DFT results

pristine W(110), reaction Hf(OtBu)4 → C16H35HfO4* + H* (by C-H scission; Hf(OtBu)4 = tetrakis(tert-butoxo)hafnium) at a full inhibitor layer of (dimethylamino)trimethylsilane (bound by SiMe3(NMe2) → SiC5H14N* + ½ H2; 2.0 per nm²), less one molecule per cell,, 1.48 nm² supercell / rev-vdW-DF2//r2SCAN+rVV10 (remark: not checked against measurements) / apparent activation energy relative to the separated reactants: -0.41 eV / activation energy E_a referenced to the adsorbed state: 0.73 eV / transition-state energy difference between the inhibited and uninhibited surfaces (inhibited − uninhibited, each at its best site): 1.82 eV / ΔE_r for forming the adsorbed products from the non-interacting reactants: -1.47 eV
bare Mo(110), reaction Ru(tmm)(CO)3 → C7H5O3Ru* + H* (by C-H scission; Ru(tmm)(CO)3 = tricarbonyl(trimethylenemethane)ruthenium) at a full inhibitor layer of bis(dimethylamino)dimethylsilane (bound by SiMe2(NMe2)2 → SiC6H17N2* + ½ H2; 2.0 per nm²), 1.54 nm² cell / rev-vdW-DF2//r2SCAN+rVV10 (remark: not checked against measurements; an unconfirmed saddle; the inhibitors move aside, over an unknown barrier) / apparent activation energy relative to the separated reactants: -0.28 eV / transition-state energy difference between the inhibited and uninhibited surfaces (inhibited − uninhibited, each at its best site): 4.33 eV
hydroxylated m-ZrO2(-111) surface (4.5 bridging OH/nm²), reaction O-[C4H12NSi]* + Zr(NMe2)4 → O-Zr(NMe2)3* + [C4H12NSi]NMe2* (Zr(NMe2)4 = tetrakis(dimethylamido)zirconium) at a full inhibitor layer of bis(dimethylamino)dimethylsilane (bound by SiMe2(NMe2)2 + H* → SiC4H12N* + C2H7N; 2.3 per nm²), less one molecule per cell,, 1.33 nm² supercell / optB88-vdW//r2SCAN+rVV10 (remark: not checked against measurements; an unconfirmed saddle) / apparent activation energy relative to the separated reactants: 1.80 eV / activation energy E_a referenced to the adsorbed state: 3.86 eV
a-Si4O5N2, reaction Si-O + HF → Si-F + H-O of one molecule with one Si-O bond, at one Si–O–Si linkage of 94°, 1.64 Å breaking bond selected for a low-energy saddle point, target Si bonded to 3 O and 1 N, leaving O to 2 Si / r2SCAN+rVV10 (remark: barely checked against measurements; a learned potential made the glass; probably about 0.2 eV too low, to judge by coupled cluster on molecules) / reaction barrier measured from the free molecule and the empty glass: 0.10 eV / barrier to reaction from the molecule's energetically most favourable state beside the bond: 0.64 eV
carbon-doped oxide (SiCOH) with one CH3 for every three Si (amorphous Si30C10O55H30 model), reaction Si-O + NH3 → Si-NH2 + H-O of one molecule with one Si-O bond, averaged over 3 representative bonds / r2SCAN+rVV10 (remark: barely checked against measurements; the glass is a bond-switching model; probably about 0.2 eV too low, to judge by coupled cluster on molecules) / reaction barrier measured from the free molecule and the empty glass: 1.66 eV / barrier to reaction from the molecule's energetically most favourable state beside the bond: 1.48 eV
pristine Ru(0001), reaction Ru(PhEt)(Et-chd) → Ru(PhEt)* + Et-chd* (Ru(PhEt)(Et-chd) = (1-ethyl-1,4-cyclohexadiene)(ethylbenzene)ruthenium) at a full inhibitor layer of acetic acid (bound by AcOH → C2H3O2* + ½ H2; 7.6 per nm²), 1.57 nm² supercell / optB88-vdW//r2SCAN+rVV10 (remark: not checked against measurements; a structure isn't fully relaxed; a surface atom is drawn up, over an unknown barrier; from a constrained structure, not a true saddle; its electronic state is in doubt) / apparent activation energy relative to the separated reactants: 5.44 eV / activation energy E_a referenced to the adsorbed state: 6.12 eV / transition-state energy difference between the inhibited and uninhibited surfaces (inhibited − uninhibited, each at its best site): 7.26 eV
bare TiN(100), reaction MoO2Cl2 → MoO2Cl2* (between the inhibitors) at a full inhibitor layer of aniline (bound by aniline → C6H6N* + ½ H2; 4.5 per nm²), 1.78 nm² cell / optB88-vdW//r2SCAN+rVV10 (remark: not checked against measurements; the top may be a constrained point on the way into the layer) / apparent activation energy relative to the separated reactants: 0.67 eV
OH-terminated amorphous SiO2 (4.1 OH nm⁻²), reaction [C2HN3]H* + RuO4 → [C2HN3]ORuO2(OH)* at a full inhibitor layer of 1,2,4-triazole (bound by triazole + OH* → C2H2N3* + H2O; 3.4 per nm²), 1.45 nm² supercell / rev-vdW-DF2//r2SCAN+rVV10 (remark: not checked against measurements; one patch of a glass that a learned potential made; the slab has a lower form) / apparent activation energy relative to the separated reactants: 0.69 eV / activation energy E_a referenced to the adsorbed state: 1.06 eV / ΔE_r for forming the adsorbed products from the non-interacting reactants: -1.28 eV
amorphous Hf2Si2O5N2, reaction Si-N + H2O → Si-OH + H-N of one molecule with one Si-N bond, at one 1.69 Å bond picked as typical, with the attacked Si bonded to 2 O and 2 N, and the leaving N to 3 Si at angles of 120° and 151° to the bond / rev-vdW-DF2 on r2SCAN+rVV10 geometries (remark: barely checked against measurements; a learned potential made the glass; other bonds change too; probably about 0.2 eV too low, to judge by coupled cluster on molecules; the search is unsure in glasses with a metal; the attacked bond doesn't fully break) / reaction barrier measured from the free molecule and the empty glass: 1.43 eV
a-CaMgSi2O6, reaction Si-O + H2O → Si-OH + H-O of one molecule with one Si-O bond, at one typical 1.59 Å bond of the attacked SiO4 unit, leaving O shared by 1 Si and 2 Ca, its other bonds at 129° and 130° to this one / r2SCAN on r2SCAN+rVV10 geometries (remark: barely checked against measurements; a learned potential made the glass; other bonds change too; probably about 0.2 eV too low, to judge by coupled cluster on molecules; the search is unsure in glasses with a metal; the highest of 2 saddles; the attacked bond doesn't fully break; a higher saddle may lie on the way) / reaction barrier measured from the free molecule and the empty glass: 1.10 eV
amorphous Si-O-C network in which 9% of the atoms are C and none are H (model stoichiometry Si42C10O64), reaction Si-O + H2O → Si-OH + H-O of one molecule with one Si-O bond, one typical bond, r = 1.63 Å, θ(Si–O–Si) = 139°, nearest neighbors of attacked Si: 3 O and 1 C, of leaving O: 2 Si / rev-vdW-DF2 on r2SCAN+rVV10 geometries (remark: barely checked against measurements; the glass is a bond-switching model; other bonds change too; probably about 0.2 eV too low, to judge by coupled cluster on molecules; the highest of 3 saddles) / reaction barrier measured from the free molecule and the empty glass: 1.88 eV
silicon-rich amorphous SiN:H network in which H makes up 13% of the atoms (Si52N56H16 cell), reaction Si-Si + H2O → Si-OH + H-Si of one molecule with one Si-Si bond, search over bonds of this kind, lowest result / r2SCAN+rVV10 (remark: barely checked against measurements; the glass is a bond-switching model; probably about 0.2 eV too low, to judge by coupled cluster on molecules) / reaction barrier measured from the free molecule and the empty glass: 0.13 eV
β-Si3N4(0001) slab carrying 6.0 OH and 6.0 NH surface groups per nm², reaction N-H* + Hf(NO3)4 → N-Hf(NO3)3* + HNO3, 1.50 nm² supercell / HSE06-D3(BJ)//r2SCAN+rVV10 (remark: r2SCAN+rVV10 missed its lab check on barriers; other bonds change too; the slab has a lower form) / apparent activation energy relative to the separated reactants: 0.69 eV
OH-terminated amorphous HfO2 (6.7 OH nm⁻²), reaction O-H* + HfCp(NMe2)3 → O-Hf(C5H5)(NMe2)2* + HNMe2 (HfCp(NMe2)3 = (cyclopentadienyl)tris(dimethylamido)hafnium) at a full inhibitor layer of butylphosphonic acid (bound by BuPO3H2 + OH* → PC4H10O3* + H2O; 3.3 per nm²), 1.19 nm² supercell / rev-vdW-DF2//r2SCAN+rVV10 (remark: not checked against measurements; from a constrained structure, not a true saddle; one patch of a glass that a learned potential made) / apparent activation energy relative to the separated reactants: 4.24 eV / activation energy E_a referenced to the adsorbed state: 5.03 eV / transition-state energy difference between the inhibited and uninhibited surfaces (inhibited − uninhibited, each at its best site): 5.65 eV
hydrogenated amorphous SiCN with 39 atomic percent hydrogen (simulated as Si36N22C28H54), reaction Si-C + HF → Si-F + H-C of one molecule with one Si-C bond, for one 1.87 Å bond chosen for a low-energy transition state, attacked Si bonded to 4 C, leaving C bonded to 1 H and 3 Si at 85°, 104° and 123° to that bond / PBE0-D3(BJ) on r2SCAN+rVV10 geometries (remark: barely checked against measurements; the glass is a bond-switching model; probably about 0.2 eV too low, to judge by coupled cluster on molecules) / reaction barrier measured from the free molecule and the empty glass: 0.70 eV / barrier to reaction from the molecule's energetically most favourable state beside the bond: 1.20 eV
Si36O75H6 model of amorphous SiO2 with a 1:6 OH-to-Si ratio, reaction Si-O + NH3 → Si-NH2 + H-O of one molecule with one Si-O bond, single typical site: bond length 1.62 Å, Si under attack with 4 O neighbors, departing O with 2 Si neighbors and a bond angle of 137° / PBE0-D3(BJ) on r2SCAN+rVV10 geometries (remark: barely checked against measurements; the glass is a bond-switching model; probably about 0.2 eV too low, to judge by coupled cluster on molecules) / reaction barrier measured from the free molecule and the empty glass: 1.54 eV / barrier to reaction from the molecule's energetically most favourable state beside the bond: 1.68 eV